DFT results

At the DFT (r2SCAN) level, BaCu2GeS3Se (P1) shows a mass density of 4.47 g/cm³.